First-principles data

r2SCAN+rVV10 run on RuLa₄Mg (space group F4̄3m, #216), point defect Pt_Ru, substituted fraction x = 1/4 (remark: doubtful: it includes the strain energy of another functional's geometry) finished: substitution energy = -1.75 eV
HSE06 run on Rh3Ge2 (space group P-3m1), Al substituting for Ge, 1 in 12 finished: substitution energy = -0.53 eV
SevenNet-0 (machine-learned potential) run on Heusler AlCu₂Ti, point defect Ca_Ti, substituted fraction x = 1/8 finished: substitution energy = 0.42 eV
PET-OMat-S (machine-learned potential) run on Cd₅MgSeTe₅ (space group Pm, #6), point defect P_Te (site 1 of 5), substituted fraction x = 1/10 finished: substitution energy = 1.20 eV
MACE-MPA-0 (machine-learned potential) run on L12 Ni₃Ge, point defect Be_Ni, substituted fraction x = 1/24 finished: substitution energy = -0.01 eV
LDA run on AlB2-type NbB2 (space group P6/mmm), Fe substituting for Nb, 1 in 8 (remark: doubtful: it includes the strain energy of another functional's geometry) finished: substitution energy = 2.57 eV
SevenNet-l3i5 (machine-learned potential) run on YB6 (space group Pm-3m), Ba substituting for Y, 1 in 4 finished: substitution energy = -0.16 eV
r2SCAN run on Hf₂Se₃ (space group Cc, #9), point defect P_Se (site 3 of 6), substituted fraction x = 1/24 finished: substitution energy = 0.27 eV
LAK run on Bi2Al4O9 (space group Pbam), As substituting for O (site 3 of 4), 1 in 18 (remark: doubtful: it includes the strain energy of another functional's geometry) finished: substitution energy = 8.35 eV
PBEsol run on Al₅GaPAs₅ (space group Pmm2, #25), point defect Sb_P, substituted fraction x = 1/4 finished: substitution energy = 0.89 eV
SevenNet-l3i5 (machine-learned potential) run on B2 MnNi, point defect Ge_Mn, substituted fraction x = 1/16 finished: substitution energy = -0.19 eV
OFR2 run on B2 ZnYb, point defect Al_Zn, substituted fraction x = 1/16 (remark: doubtful: it includes the strain energy of another functional's geometry) finished: substitution energy = 0.27 eV
r2SCAN run on Co₂₁Mn₂B₆ (space group Fm3̄m, #225), point defect Zn_Co (3-fold site), substituted fraction x = 1/21 finished: substitution energy = 0.39 eV
r2SCAN+D4 run on tetradymite (Bi₂Te₂S), point defect P_Te, substituted fraction x = 1/14 finished: substitution energy = 1.64 eV
LDA run on Mn₂VAs (space group Fm3̄m, #225), point defect Ge_As, substituted fraction x = 1/8 (remark: doubtful: it includes the strain energy of another functional's geometry) finished: substitution energy = -0.30 eV
SevenNet-0+D3(BJ) (machine-learned potential) run on zinc-blende indium monoarsenide, point defect Hf_In, substituted fraction x = 1/27 finished: substitution energy = -0.19 eV
r2SCAN+SOC run on ordered LaGa₀.₅Al₂.₅ (space group Amm2, #38), point defect Cd_Ga, substituted fraction x = 1/4 finished: substitution energy = 0.77 eV
r2SCAN run on NiLaSrO₄ (space group Cmcm, #63), point defect Zr_La, substituted fraction x = 1/4 (remark: doubtful) finished: substitution energy = -0.82 eV
r2SCAN run on AlIn₂N₃ (space group R3, #146), point defect C_N (site 2 of 4), substituted fraction x = 1/24 finished: substitution energy = 3.79 eV
PBEsol run on Ni₄CaO₈ (space group R3̄m, #166), point defect F_O (site 1 of 2), substituted fraction x = 1/16 finished: substitution energy = -1.02 eV
LDA run on L12 Ru₃Nb, point defect Al_Ru, substituted fraction x = 1/24 (remark: doubtful: it includes the strain energy of another functional's geometry) finished: substitution energy = -1.03 eV
HSE06 run on ordered Sr₀.₁₂₅Ca₀.₈₇₅ (space group Fm3̄m, #225), point defect Na_Sr, substituted fraction x = 1/4 (remark: doubtful: it includes the strain energy of another functional's geometry) finished: substitution energy = 0.16 eV
r2SCAN+SOC run on In₄La₃Ge (space group I4/mcm, #140), point defect Tl_In, substituted fraction x = 1/16 finished: substitution energy = 0.14 eV
PBEsol run on chalcopyrite silver gallium ditelluride, point defect Se_Ga, substituted fraction x = 1/8 finished: substitution energy = 2.21 eV